compound  space group  case  theory  remark  result
Hf3 S2 Se6 Zr1  -  Vac_Hf^0 (site 1 of 3) in a sheet, 36-atom cell, from the pure elements  hybrid DFT (HSE06)  doubtful: it includes the strain energy of another functional's geometry  E_form 8.77 eV
B6 V2 W1  P6/mmm  -  DFT-PBEsol  -  softest optical mode frequency at q = 0 (negative if unstable) 133.5 cm-1